DFT results

- Zr<sub>6</sub>In<sub>3</sub>N<sub>4</sub> in P-6m2, No. 187: DFT-r2SCAN heat of formation -1.3 eV per atom
- IrZr<sub>24</sub>O<sub>47</sub> in P1, No. 1: DFT-r2SCAN largest site-resolved magnetic moment 0.36 μ_B, saturation magnetization 0.01 T, energy of the lowest non-ferromagnetic order relative to the ferromagnetic state 8 meV per magnetic atom
- half-Heusler RhHfAs(110) slab: DFT-r2SCAN adsorption energy of intact N<sub>2</sub> (r²SCAN) -0.81 eV
- TcTl<sub>7</sub>P<sub>8</sub>O<sub>16</sub>F<sub>16</sub> in C2/m, No. 12: r²SCAN+rVV10 crystal density 5.04 g/cm^3, energy above the convex hull of competing phases 124 meV atom⁻¹, cohesive energy of the solid 4.52 eV per atom
- Ti<sub>3</sub>O<sub>3</sub>N<sub>2</sub> in C2/c, No. 15: DFT-HSE06 calculated band gap 2.0 eV
- Th<sub>2</sub>CsSb<sub>3</sub> in P2<sub>1</sub>/m, No. 11: r²SCAN+rVV10 cell volume per atom 38 Å3/atom
- Al<sub>2</sub>CuLiGe<sub>4</sub>N<sub>8</sub> in P1, No. 1: DFT-r2SCAN calculated band gap 1.4 eV
- ThNH in Pnma, No. 62: DFT-r2SCAN heat of formation -1.4 eV per atom
- Sr<sub>3</sub>NaSiS<sub>3</sub> in I-43m, No. 217: DFT-r2SCAN crystal density 3.16 g/cm^3, energy above the convex hull of competing phases 65 meV atom⁻¹, cohesive energy of the solid 4.30 eV per atom
- ScLaSi<sub>2</sub>B<sub>2</sub>O<sub>10</sub> in Pc, No. 7: DFT-r2SCAN heat of formation -3.2 eV per atom
- Ta<sub>18</sub>GdLi<sub>17</sub>CO<sub>35</sub> in Cm, No. 8: DFT-r2SCAN (remark: the magnetic order is undecided) net spin moment 0.1 μB per atom
- InAgSr<sub>4</sub>Te<sub>2</sub>O<sub>12</sub> in P-1, No. 2: DFT-r2SCAN net spin moment 0.0 μB per atom
- chalcopyrite ZnGeP<sub>2</sub>(110) slab in I-42d, No. 122, slab: large: the study of adsorption in HSE06+D4 (starting from r²SCAN's structures) energy of adsorption of hydrogen from D4-corrected HSE06 -0.33 eV
- Zn<sub>4</sub>Pd<sub>30</sub>As in C2/m, No. 12: DFT-r2SCAN cell volume per atom 15 Å3/atom
- BeRu<sub>7</sub>Ti<sub>6</sub>(02-21) slab in R-3, No. 148: DFT-r2SCAN surface energy per unit area 2.9 J m-2
- PdPtAu in P4/nmm: DFT-r2SCAN (remark: the magnetic order is undecided) net spin moment 0.2 μB per atom